First-principles data

Crystal & Space group & Case & Theory & Remark & Result \\
\hline
Ga$_{6}$SbAs$_{5}$(10$\bar{1}$0) & P31m, trigonal & film thickness 6.1 Å & DFT (r2SCAN) & - & surface formation energy 0.6 J/m² \\
InMnF$_{3}$(100) & C2/m, monoclinic & film thickness 16.2 Å & hybrid DFT (HSE06) & not the ground state & ionization energy 5.9 eV \\
Pd$_{2}$Ag$_{5}$ & C2/m, monoclinic & Cu at the Ag position (site 1 of 3), substitution level 1/20 & DFT (PBEsol) & - & electronic density of states near the Fermi level (within about 0.4 eV) 0.290 states/eV per atom \\
Zr$_{8}$Cu & I4/mmm, tetragonal & - & PET-MAD-S 1.6 (machine-learned potential) & doubtful: it relaxed to a cell whose proportions differ from the given one's by over 8% & K$_{0}$ 81 GPa \\